Simulation summary

Ga₃Ni₂CoTi₃ (space group P-62c) by r²SCAN => net magnetic moment μ 0.0 Bohr magnetons per atom
Cd₃C₂O₆ (space group R-3c) by HSE => net magnetic moment μ 0.0 Bohr magnetons per atom